We ran PW91 on the (010) surface of Hf5NbC6 in C2/m (14.7 Å film) and found that its electronic DOS in a window of about ±0.2 eV centered on the Fermi energy is 0.292 states/eV per atom.
When the (11$\bar{2}$0) surface plane of Cr$_2$SbTe in P$\bar{6}$m2, #187 (4.0 Å slab) is calculated with LDA, the electronic DOS in a window of about ±0.2 eV centered on the Fermi energy is 0.598 states/eV per atom, the spin polarization near E$_F$ is 15.44 % and the max. atomic spin moment m$_s$ is 3.667 μB.